Simulation summary

According to r2SCAN, Nb3WCo2Si4 (C2) has a crystal density of 8.387 g/cm^3, a mean nearest-neighbour distance of 2.378 Å, a unit-cell parameter a of 6.138 Å, a unit cell dimension b of 7.692 Å, a lattice parameter c of 6.136 Å and a cell angle beta (conventional cell) of 108.8 degrees.
At the r2SCAN level, CaCuAl4Ge2 (R-3m) shows a crystal density of 3.850 g/cm^3, a mean nearest-neighbour distance of 2.569 Å, a unit-cell parameter a of 4.108 Å, a lattice parameter c of 31.59 Å and a ⟨dNN⟩ (Cu site, 8-fold coordination) of 2.495 Å.
According to r²SCAN+D3(BJ), Ti4S2Se5Te (P3m1) has a crystal density of 4.955 g/cm^3, a mean nearest-neighbour distance of 2.520 Å, a unit-cell parameter a of 3.526 Å, a lattice parameter c of 24.21 Å and a ⟨dNN⟩ (Ti site, 6-fold coordination) of 2.542 Å.
At the HSE06 level, ordered Cd0.5Hg0.5S (P2_1) shows a crystal density of 6.083 g/cm^3, a mean nearest-neighbour distance of 2.551 Å, a unit-cell parameter a of 7.241 Å, a unit cell dimension b of 6.809 Å, a lattice parameter c of 8.353 Å and a cell angle beta (conventional cell) of 90.01 degrees.
According to r2SCAN, Pt7Pd (Fm-3m) (+1.5% biaxial strain in the (001) plane) has a crystal density of 19.86 g/cm^3, a mean nearest-neighbour distance of 2.776 Å, a shortest Pt–neighbor distance in the first coordination shell of 2.776 Å, a maximum first-shell bond length around platinum of 2.826 Å and a strain perpendicular to the (001) plane of -2.162 %.
At the HSE06 level, NaAg3HfTe4 (P-43m) (+1.6% uniaxial strain along [001]) shows a crystal density of 5.744 g/cm^3, a mean nearest-neighbour distance of 2.803 Å, a shortest Te–neighbor distance in the first coordination shell of 2.725 Å, a maximum first-shell bond length around tellurium of 3.069 Å and a mean strain normal to the load axis of -0.544 %.
According to PBEsol, ZrNbMn2 (I41/amd) (spins alternating (110) planes) has a crystal density of 8.336 g/cm^3 and a mean nearest-neighbour distance of 2.620 Å.
At the PBEsol level, CaCoPt2Ga4 (R-3m) shows a crystal density of 9.634 g/cm^3, a mean nearest-neighbour distance of 2.602 Å, a unit-cell parameter a of 4.181 Å, a lattice parameter c of 26.24 Å and a ⟨dNN⟩ (Pt site, 10-fold coordination) of 2.697 Å.